DFT results

hybrid DFT (HSE06) predicts that K2Na3Te3 in I4/m, #87 has a calculated bandgap energy of 0.70 eV.
r²SCAN+rVV10 gives Eu(OH)Br in R3m, #160 a maximum magnetic moment on an individual atom of 6.72 μ_B, a magnetic polarization J of 1.07 T and a lowest energy among non-FM spin configurations, referenced to FM of 4 meV per magnetic atom.
r²SCAN+U gives K6Co4O11 in C2/m, #12 a calculated Eg^dir of 1.71 eV.
DFT (PBE) gives Pb5V2O10 in P1, #1 a cell volume per atom of 19.7 Å³ per atom.